First-principles data

When Ag₃Y₂La (P4/mmm, No. 123) is calculated with DFT (r2SCAN), the bulk modulus B is 65.1 GPa.
We ran DFT (r2SCAN) on HfNb(PO4)3 (R3c) and found that its bulk modulus B is 79.5 GPa.
We ran DFT (r2SCAN) on La2Ir3PtP4 (P-4m2) and found that its bulk modulus B is 173 GPa.
When Hf₈NiTe₆ (Pmmn, No. 59) is calculated with DFT (r2SCAN), the bulk modulus B is 65.1 GPa.